Simulation summary

compound & case & functional & remark & dipole potential step (upper vacuum relative to lower vacuum) [mV] \\
\hline
AbC AbC-stacked ZrSSe/HfSe$_2$ heterobilayer with ZrSSe on top, ordered Se-Zr-S from the bottom & atomic planes listed from the bottom, A/B/C for anions, layers strained to share one in-plane unit cell & HSE06-D3(BJ) on r2SCAN+rVV10 geometries & not checked against measurements & 35.5 \\